Computed values

Sr2AgSi (space group Amm2)
functional: rev-vdW-DF2
calculated band gap: 0.00 eV